First-principles data

Crystal	Symmetry	Case	Method	Remark	Result
corundum (aluminum oxide)	-	N-Ga pair (N_O–Ga_Al), charge +3, atom: N with 2 O at 1.49 to 1.51 Å and 3 Al at 2.09 to 2.28 Å, part of the defect	r2SCAN ΔSCF	such values missed their lab check	N 1s core-level binding energy shift relative to substitutional N on the O site in charge state -1 8.86 eV; N 1s initial-state CLS vs. N_O (q = -1) 9.13 eV; final-state contribution to the N 1s core-level shift relative to N on the O site in charge state -1 -0.27 eV
α-cristobalite SiO₂(101) surface with 4.9 single silanol groups per nm²	-	N atom (in a molecule with no bond to the surface; bonded to 2 H and C; accepting an H bond from O, donating an H bond to O) of intact adsorbed MeNH2, coverage 0.61 per nm²	PBEsol ΔSCF on r2SCAN+rVV10 geometries	not checked against measurements	core-level N 1s binding-energy shift (relative to N bonded to 2 H and C in gaseous MeNH2) 0.44 eV
OH-terminated m-HfO₂(-111) (terminal OH: 2.3 nm⁻², bridging OH: 2.3 nm⁻²)	-	N atom (in C16H41HfN4; bonded to 2 C and Hf; one of 3 alike) of reacted Hf(NEt2)4 (turned into C16H41HfN4 (with H from the slab, on O)), coverage 0.57 per nm²	PBEsol ΔSCF on r2SCAN+rVV10 geometries	not checked against measurements; other products may be lower	N 1s XPS chemical shift relative to N bonded to 2 C and Hf in gaseous TDEAH, Hf(NEt2)4 -0.61 eV
clean β-Si₃N₄(0001) surface	-	N atom (bonded to 2 C and Ta) of intact adsorbed Ta(NtBu)(NEt2)3, coverage 0.67 per nm²	HSE06 ΔSCF on r2SCAN+rVV10 geometries	not checked against measurements; the surface is metastable, as it has a lower form	shift in N 1s binding energy relative to N bonded to 2 C and Ta in gaseous TBTDET 1.38 eV
aluminum nitride	-	Ge-B pair (Ge_Al–B_Al), charge +1, atom: N with 1 B at 1.78 Å, 1 Ge at 1.91 Å and 2 Al at 1.96 Å, 1.8 Å from the defect	HSE06 ΔSCF on r2SCAN geometries	such values missed their lab check	EB(N 1s) − EB(N 1s, perfect crystal) 1.34 eV
wurtzite GaN	P63mc	In on Ga's site next to interstitial H, charge +1, atom: N with 1 H at 1.03 Å, 3 Ga at 2.04 to 2.05 Å and 1 In at 2.23 Å, 1.0 Å from the defect	HSE06 ΔSCF on r2SCAN geometries	such values missed their lab check	EB(N 1s) − EB(N 1s, perfect crystal) 1.55 eV
Ru(0001)-(1×1)-H with H in all fcc hollows	-	N atom (in a molecule with no bond to the surface; bonded to 2 C and Si) of intact adsorbed trimethyl(pyrrolidino)silane, coverage 0.99 per nm²	r2SCAN ΔSCF on r2SCAN+rVV10 geometries	not checked against measurements; the hole is probably overscreened in this small cell	core-level N 1s binding-energy shift (relative to N bonded to 2 C and Si in gaseous SiMe3(NC4H8), after adding the adsorbate-free surface's work function) -0.81 eV; final-state (screening) part of the N 1s shift (relative to N bonded to 2 C and Si in gaseous SiMe3(NC4H8), after adding the adsorbate-free surface's work function) -1.75 eV
Al₀.₂₅Ga₀.₇₅N/Si₃N₄ heterostructure formed on the polar surfaces of Al₀.₂₅Ga₀.₇₅N	-	N atom (bonded to 4 Si at 1.78 to 1.96 Å; 2.1 Å from the defect's centre; 4.1 Å into the amorphous Si3N4 from the interface at the N face (000-1) of Al0.25Ga0.75N) at an N vacancy (charge +3; 4.0 Å into the amorphous Si3N4 from the interface at the N face (000-1) of Al0.25Ga0.75N) in a stack	HSE06 ΔSCF	atoms' shifts narrowly missed their lab check; one small model of the interface; includes this model's interface dipole	N 1s binding energy shift referenced to the average in the interior of defect-free Al₀.₂₅Ga₀.₇₅N 2.62 eV
hydroxylated anatase TiO₂ (001) facet with 4.7 singly coordinated OH groups per nm²	-	N atom (bonded to 2 C and Hf, and to Ti of the surface; one of 2 alike) of intact adsorbed Hf(NMe2)4, coverage 0.78 per nm²	HSE06 ΔSCF on r2SCAN+rVV10 geometries	not checked against measurements; the real surface's full reconstruction is left out; at best metastable, as a reacted form is lower	N 1s binding energy minus that of N bonded to 2 C and one Hf in Hf(NMe2)4 gas 0.50 eV
(111) surface of TiN with a full NH overlayer where the next nitrogen layer would lie	-	N atom (in C8H24N4Ta; bonded to 2 C and Ta; accepting an H bond from N; one of 4 alike) of the adsorbed product of the step N-H* + Ta(NMe2)5 → N-Ta(NMe2)4* + HNMe2, coverage 1.08 per nm²	PBEsol ΔSCF on r2SCAN+rVV10 geometries	not checked against measurements; an idealized termination; the product may have lower forms; the hole is probably overscreened in this small cell	core-level N 1s binding-energy shift (relative to N bonded to 2 C and Ta in gaseous Ta(NMe2)5, a mean over 5 such atoms, after adding the adsorbate-free surface's work function) -2.06 eV